DFT results

At the rev-vdW-DF2 level, the (301) surface of Pt2Si (I4/mmm) (outer planes as cut: Si/Pt/Pt/Si at depths of 0.0/0.3/1.0/1.3 Å, axes: 4.0 × 4.0 × 6.0 Å) (remark: not checked against measurements) shows a surface energy σ (at mid-range chemical potentials) of 1.86 J/m2, a surface energy σ (Si-poor limit) of 2.02 J/m2 and a surface energy σ (Si-rich limit) of 1.70 J/m2. At the RPBE level, Al-site Ti at the symmetric tilt grain boundary with (112) boundary plane and [11̄0] tilt axis in θ-CuAl₂ (1 solute atom per 0.83 nm²) (remark: not checked against measurements; the fracture surfaces are metastable) shows a Δ(2γ_int) per solute atom in the Rice-Wang model, solute in the as-cleaved position (negative = embrittling) of 1.45 eV. At the rev-vdW-DF2 level, the Langmuir–Hinshelwood step cyclo[C(C(CH)(CH₃))CHCHC(CH₂)CHCH](a) + O(a) → cyclo[C(C(C)(CH₃))CHCHC(CH₂)CHCH](a) + OH(a) over Ru(101̄1) shows a C–H distance in the transition state, breaking bond of 1.34 Å, a length of the forming H-O bond in the transition state of 1.32 Å, a rigid-slab imaginary frequency at the first-order saddle point, given as a positive number of 1465 cm⁻¹, a Q_ads^TS (Bader, net) of -1.62 e and a ZPE difference between transition state and initial state of -0.15 eV. According to transition-state theory on rev-vdW-DF2//r2SCAN+rVV10, tetrakis(dimethylamido)hafnium adsorbed on a full inhibitor layer of acetic acid (bound by AcOH + OH* → C2H3O2* + H2O; 0.7 per nm²) on methylated a-SiO₂ (SiOCH model) with 2.8 Si-CH₃ and 1.4 OH per nm² (1.45 nm² supercell) (remark: not checked against measurements; one patch of a glass that a learned potential made; the slab may have a lower form; with estimated vibrations) has a lg(k_des/s⁻¹), molecular desorption, T = 150 °C of 11.9. At the r2SCAN with a full core hole level, an O atom (neighbours Ga at 1.87 Å (which has 4 O), Ga at 1.91 Å (4 O), In at 2.22 Å (6 O), In at 2.46 Å (6 O); 2.22 Å from the defect) at an O vacancy (charge +2; the missing O was bonded to 1 In and 2 Ga; nearest metals Ga at 2.0 Å, In at 2.1 Å, Ga at 2.3 Å, Zn at 2.7 Å and In at 3.4 Å) in amorphous InGaZnO_x (In/Ga/Zn molar ratio 3/1/1) (broadening = 1 eV, energy calibrated to expt. ZnO peak) (remark: such values missed their lab check; a learned potential made the glass) shows a photon energy at which the O K-edge absorption cross section first reaches 0.25 Mb of 532.68 eV, a center of gravity of the O K-edge absorption from 528 to 548 eV of 538.36 eV, a location of the 1st of 2 maxima in the O K-edge absorption cross-section of 535.0 eV and an O K-edge photoabsorption peak location (no. 2 of 2) of 538.7 eV. At the RPBE on rescaled r2SCAN geometries level, N at a vacancy trap site in titanium (P6₃/mmc) (N coordination: 6 Ti, incl. E_f(vacancy), N source: N₂ gas) (remark: not checked against measurements; a site further from the vacancy may bind it more) shows a heat of solution without zero-point correction of -1.22 eV and a heat of solution with the ZPE correction calculated in r2SCAN of -1.19 eV. At the r2SCAN+rVV10 level, a free-standing (110) film of 6 cation layers cut from tetragonal (P42/nmc) HfO2 (indexed on a 3.6 × 3.6 × 5.2 Å cell, with 1 HCl taken up on each face per 26 Å² cell) (remark: not checked against measurements; the film left that phase as it relaxed, and what it became depends on the search) shows an average bond length d_avg of surface O coordinated to 4 metal atoms of 2.20 Å, a mean Bader charge of 4-coordinate oxygen at the surface of -1.35 e, a ⟨M–OH⟩ bond length for surface OH shared by 2 metal centers of 2.12 Å and an average Bader charge on surface OH groups coordinated to 2 metal atoms of -0.66 e. At the RPBE on r2SCAN geometries level, one impact of a neutral 15 eV Ar atom on Si(100)-(2×1) surface with all dimers doubly occupied by F (one per dimer atom) (incident along the normal, aimed at a point 0.1 Å from the highest atom, which is F, on a line that passes 0.11 Å from F 1.5 Å above the top and 0.60 Å from Si at the top, slab at 0 K, at the moment of the greatest force on the projectile) (remark: not checked against measurements; one trajectory, not a mean) shows a potential energy V (zero for the slab at rest with the projectile far away) of 6.86 eV. According to PBE0-D3(BJ)//ωB97X-D3(BJ), gaseous FeCp2 (name: bis(cyclopentadienyl)iron) has an ionisation energy (vertical) of 6.46 eV and an adiabatic ionisation potential (AIP) of 6.36 eV. At the DFT (r2SCAN) level, an In atom (bonded to 5 O; to 4 O without the defect; 2.91 Å from the defect) at an O vacancy holding two H (charge +2; as one H on metal and a hydroxyl; the missing O was bonded to 3 In and 1 Zn; nearest metals Zn at 1.8 Å, In at 2.1 Å, In at 2.4 Å, In at 2.4 Å and Ga at 3.8 Å) in amorphous InGaZnO_x (In/Ga/Zn molar ratio 2/1/1) (remark: such values missed their lab check, which had only other elements; a learned potential made the glass) shows a ¹¹⁵In quadrupolar coupling constant C_Q of 299 MHz and an asymmetry parameter of the nuclear quadrupole interaction of 0.63. According to RPBE, oxygen atom occupying an interstitial hole at the Σ3 (111)[11̄0] symmetric tilt CSL boundary in CsCl-structure IrAl (1 solute atom per 0.62 nm²) (remark: not checked against measurements) has a most negative segregation energy from an interstitial site in bulk IrAl (negative if segregation is favoured) of -2.23 eV. According to transition-state theory on HSE06-D3(BJ)//r2SCAN+rVV10, the reaction AsH3(g) → AsH2* + H* (dissociative adsorption; AsH2 goes to the Si atom and H to the Ge atom) at the two atoms of one dimer (bare Si and bare Ge) on otherwise H-covered Si(001)-2×1 (2.36 nm² cell) (remark: r2SCAN+rVV10 missed its lab check on barriers) has a log10 of the number of barrier crossings per second per free site from the gas at 1 Torr, 600 °C of 4.6, a log10 of the number of barrier crossings per second per free site from the gas at 1 Torr, 800 °C of 4.2, a log10 of the number of barrier crossings per second per free site from the gas at 1 Torr, 1000 °C of 4.1, a log10 k (s⁻¹) for barrier crossing from the adsorbed state, 400 °C of 8.2, a log10 k (s⁻¹) for barrier crossing from the adsorbed state, 600 °C of 9.2 and a log10 k (s⁻¹) for barrier crossing from the adsorbed state, 800 °C of 9.8.